DFT results

WSb2O6 in #2, hole carriers by r²SCAN with spin–orbit coupling -> S at carrier concentration 1e+18 cm⁻³ and T = 300 K 622 uV/K, S at carrier concentration 1e+19 cm⁻³ and T = 300 K 424 uV/K, S at carrier concentration 1e+20 cm⁻³ and T = 300 K 231 uV/K, S at carrier concentration 1e+21 cm⁻³ and T = 300 K 75 uV/K
KLaSiS4 in P21, at 300 K by r²SCAN+rVV10 -> phonon frequency at 50% of cumulative κ_lat (grain size 100 nm) 39 cm^-1, phonon frequency at 90% of cumulative κ_lat (grain size 100 nm) 244 cm^-1
Ni2ZnAgF8 in #12, at 600 kelvin by r²SCAN+U -> κ_lat 2.4 W/m·K, lattice thermal conductivity without isotope scattering 2.4 W/m·K, κph with boundary scattering for 100 nm grains 2.2 W/m·K, phonon thermal diffusivity 0.73 mm²/s, constant-volume heat capacity 3.29 MJ/(m³ K), specific-heat-weighted anharmonic phonon linewidth in percent of frequency 8.0
LaGeBO5 in #144 by DFT (r2SCAN) -> specific heat at constant volume at 298 K 0.439 kJ/(kg K)